First-principles data

A C<sub>O</sub> center (site 4 of 5) in triclinic CaGe<sub>2</sub>O<sub>5</sub> (dopant: C, 5%) was studied in r2SCAN, where its net spin moment of the cell equals 2 μB.
A v<sub>Sr</sub><sup>×</sup> center (6-fold site) in Sr<sub>4</sub>NiO<sub>6</sub> (strontium nickel oxide) [R-3c] (supercell of 44 atoms) was studied in mTASK, where its net spin moment of the cell equals 1.997 μB and its largest spin moment on one atom equals 0.282 μB.